Calculated properties

At the level of a mean-field microkinetic model on optB88-vdW//rev-vdW-DF2 (worse than guessing on published processes), three-step thermal ALD of Pt on the Pt(111) surface with sequential Pt(CH$_{3}$)$_{2}$(CO)$_{2}$, O$_{2}$ and H$_{2}$ exposures (doses: 10 Pa for 2 s then 100 Pa for 10 s then 100 Pa for 10 s, with 5 s purges) (remark: this model missed its lab check; the model has no sink for the precursor's carbon, so any that stays limits growth; saturation is unsure, as dense layers rebuild the surface; self-limited growth) shows a net growth per cycle (GPC) of Pt at 200 °C of 7.7 atoms/nm², a net growth per cycle (GPC) of Pt at 300 °C of 6.0 atoms/nm² and a net growth per cycle (GPC) of Pt at 400 °C of 5.1 atoms/nm².